Simulation summary

We ran GFN1-xTB (tight binding) on In5P3AsSb (space group Cm) (+2.25% biaxial strain in the (001) plane) and found that its energy relative to the unstrained structure is 6.120 meV atom⁻¹ and its average in-plane normal stress (+ tensile, − compressive) is 1.563 GPa.
We ran DFT (r2SCAN) on GaAl$_{2}$PAs$_{2}$ (space group #156) (under biaxial strain of +2.4% in the (0001) plane, other dimensions fixed) and found that its energy relative to the unstrained structure is 14.91 meV atom⁻¹ and its average in-plane normal stress (+ tensile, − compressive) is 4.337 GPa.
We ran DFT (PBEsol) on Mg$_{2}$Si (space group #225) (uniaxially strained by +2% along [111], zero transverse strain) and found that its energy relative to the unstrained structure is 2.978 meV atom⁻¹ and its uniaxial stress (tension positive) is 2.222 GPa.
We ran r2SCAN+D3(BJ) on gamma-InSe (space group R3m) (-2.4% uniaxial strain along [11-20]) and found that its energy relative to the unstrained structure is 3.409 meV atom⁻¹ and its uniaxial stress (tension positive) is -1.545 GPa.
When K$_{2}$InBiCl$_{6}$ (space group #146) (+2.25% shear, axes [11$\bar{2}$0] and [0001]) is calculated with BEEF-vdW, the energy relative to the unstrained structure is 0.314 meV atom⁻¹ and the τ is 0.118 GPa.
When Mg2La2Pd (space group I4/mmm) (+3% biaxial strain in the (001) plane, other dimensions held) is calculated with hybrid DFT (HSE06), the energy relative to the unstrained structure is 14.96 meV atom⁻¹ and the average in-plane normal stress (+ tensile, − compressive) is 2.735 GPa.
When HfZrTiS6 (space group P3m1) (+0.75% uniaxial strain along [11-20]) is calculated with rVV10, the energy relative to the unstrained structure is 0.322 meV atom⁻¹ and the uniaxial stress (tension positive) is 0.920 GPa.
When MnAlF5 (space group Immm) (+2.4% biaxial strain in the (100) plane) is calculated with CHGNet 0.3.0 (machine-learned potential), the energy relative to the unstrained structure is 7.314 meV atom⁻¹ and the average in-plane normal stress (+ tensile, − compressive) is 3.813 GPa.
When wurtzite GaN (uniaxially strained by +2.4% along [11$\bar{2}$0], zero transverse strain) is calculated with DFT (PBEsol), the energy relative to the unstrained structure is 6.638 meV atom⁻¹ and the uniaxial stress (tension positive) is 7.798 GPa.
When Ruddlesden-Popper Ba$_{2}$SnO$_{4}$ ((001) plane strained biaxially by +0.8%) is calculated with optB88-vdW, the energy relative to the unstrained structure is 1.191 meV atom⁻¹ and the average in-plane normal stress (+ tensile, − compressive) is 1.361 GPa.
We ran GFN1-xTB (tight binding) on Ge3Si (space group Pmma) (-1.5% biaxial strain in the (010) plane) and found that its energy relative to the unstrained structure is 4.551 meV atom⁻¹ and its average in-plane normal stress (+ tensile, − compressive) is -1.991 GPa.
When Ca3WO6 (space group P21/c) (+2.4% biaxial strain in the (100) plane, other dimensions held) is calculated with DFT (PBEsol), the energy relative to the unstrained structure is 13.09 meV atom⁻¹ and the average in-plane normal stress (+ tensile, − compressive) is 6.493 GPa.
When VPd2 (space group Immm) (-2.4% uniaxial strain along [001], other dimensions held) is calculated with PET-MAD-S 1.6 (machine-learned potential), the energy relative to the unstrained structure is 7.207 meV atom⁻¹ and the uniaxial stress (tension positive) is -7.332 GPa.
We ran DFT (r2SCAN) on ε-In$_{2}$S$_{3}$ (+3% shear, axes [0001] and [1$\bar{1}$00]) and found that its energy relative to the unstrained structure is 1.394 meV atom⁻¹ and its τ is 0.665 GPa.
When MgGa2Se3Te (space group P1) (+0.75% uniaxial strain along [010]) is calculated with DFT (PBEsol), the energy relative to the unstrained structure is 0.144 meV atom⁻¹ and the uniaxial stress (tension positive) is 0.231 GPa.
When Bi$_{2}$O$_{2}$Se (space group #139) (uniaxial [100] strain of -1%) is calculated with PET-OMat-S (machine-learned potential), the energy relative to the unstrained structure is 0.757 meV atom⁻¹ and the uniaxial stress (tension positive) is -1.174 GPa.
When AlAs (space group #136) (uniaxial [110] strain of -1.2%) is calculated with DFT (PBEsol), the energy relative to the unstrained structure is 0.726 meV atom⁻¹ and the uniaxial stress (tension positive) is -0.790 GPa.
We ran DFT (r2SCAN) on MgHg$_{4}$STe$_{4}$ (space group #44) (uniaxial [001] strain of -3%) and found that its energy relative to the unstrained structure is 1.831 meV atom⁻¹ and its uniaxial stress (tension positive) is -0.566 GPa.
We ran MACE-MPA-0 (machine-learned potential) on HfTaIn$_{4}$ (space group #123) ((001) plane strained biaxially by +1%) and found that its energy relative to the unstrained structure is 2.070 meV atom⁻¹ and its average in-plane normal stress (+ tensile, − compressive) is 1.443 GPa.
We ran DFT (r2SCAN) on ilmenite-type ZnTiO3 (space group R-3) (+1.5% uniaxial strain along [0001]) and found that its energy relative to the unstrained structure is 1.581 meV atom⁻¹ and its uniaxial stress (tension positive) is 3.295 GPa.
We ran DFT (r2SCAN) on GaSb-I (+3.6% shear, axes [001] and [110]) and found that its energy relative to the unstrained structure is 5.065 meV atom⁻¹ and its τ is 1.562 GPa.
When CaAg$_{3}$Ga$_{2}$ (space group #65) ((001) plane strained biaxially by -2%) is calculated with hybrid DFT (HSE06) (remark: doubtful), the energy relative to the unstrained structure is 6.989 meV atom⁻¹.
When MgAl$_{2}$O$_{4}$ spinel (space group #227) ((110) plane strained biaxially by -1%) is calculated with DFT (PBEsol), the energy relative to the unstrained structure is 2.537 meV atom⁻¹ and the average in-plane normal stress (+ tensile, − compressive) is -4.002 GPa.
We ran PET-OMAD-S (machine-learned potential) on TlHfS$_{2}$Cl (space group #11) (uniaxial [010] strain of +1.5%) and found that its energy relative to the unstrained structure is 1.356 meV atom⁻¹ and its uniaxial stress (tension positive) is 1.109 GPa.
When Mg$_{2}$GeO$_{4}$ (space group #74) (uniaxial [001] strain of -1%) is calculated with PET-OMat-S (machine-learned potential), the energy relative to the unstrained structure is 0.612 meV atom⁻¹ and the uniaxial stress (tension positive) is -1.883 GPa.
When RbMg$_{4}$P$_{2}$As (space group #123) (uniaxially strained by +3.6% along [100], zero transverse strain) is calculated with DFT (r2SCAN), the energy relative to the unstrained structure is 8.936 meV atom⁻¹ and the uniaxial stress (tension positive) is 3.092 GPa.
When Pd2PtSn (space group P4/mmm) (-4.5% biaxial strain in the (001) plane, other dimensions held) is calculated with MACE-MPA-0 (machine-learned potential), the energy relative to the unstrained structure is 86.95 meV atom⁻¹ and the average in-plane normal stress (+ tensile, − compressive) is -20.88 GPa.
When Zn$_{2}$Ga$_{2}$O$_{5}$ (space group #160) ((10$\bar{1}$0) plane strained biaxially by -1.5%) is calculated with DFT (PBEsol), the energy relative to the unstrained structure is 3.407 meV atom⁻¹ and the average in-plane normal stress (+ tensile, − compressive) is -3.324 GPa.
When Y$_{3}$Ru$_{2}$Au (space group #123) (uniaxial [100] strain of +3%) is calculated with DFT (PBEsol) (remark: doubtful), the energy relative to the unstrained structure is 7.010 meV atom⁻¹.
When LiNi2P2 (space group I4/mmm) (+4.5% biaxial strain in the (001) plane, other dimensions held) is calculated with PET-OMat-S (machine-learned potential), the energy relative to the unstrained structure is 39.00 meV atom⁻¹ and the average in-plane normal stress (+ tensile, − compressive) is 9.650 GPa.
When AgAlSe$_{2}$ (space group #156) (uniaxial [1$\bar{1}$00] strain of +1%) is calculated with DFT (PBEsol), the energy relative to the unstrained structure is 0.488 meV atom⁻¹ and the uniaxial stress (tension positive) is 0.769 GPa.
We ran DFT (PBEsol) on Cu$_{2}$InGaS$_{4}$ (space group #82) (uniaxial [110] strain of +1.5%) and found that its energy relative to the unstrained structure is 1.170 meV atom⁻¹ and its uniaxial stress (tension positive) is 1.286 GPa.